Calculated properties

According to r2SCAN, AcK2N4Re [I-4, no. 82] has a hole mass (in the ab plane) of 2.4 m_e and a hole mass (along c) of 5.8 m_e.